Simulation summary

Calculations on Zn6SeS2Te3 [P31m] with DFT-PBEsol yield an effective mass of electrons of 0.11 m_0. With DFT-PBE, we obtain for Ba2OS [P3m1] an effective mass of electrons of 0.40 m_0.